Simulation summary

- HfCp2Me2 adsorbed on α-cristobalite SiO2(101) with 2.4 OSiMe3 and 2.4 OH per nm², intact molecule, surface coverage 0.61 nm^-2: r2SCAN+rVV10 (remark: one of several forms of this termination) minimum non-bonding separation of adsorbate Hf from surface H 3.46 Å
- HfCp2Me2 adsorbed on Si0.5Ge0.5(100)-(2×1), with one H on each dimer atom, intact molecule, surface coverage 0.82 nm^-2: r2SCAN+rVV10 (remark: one random arrangement of the alloy) minimum non-bonding separation of adsorbate Hf from surface H 3.25 Å, largest change in Hf-C bond length on adsorption 0.032 Å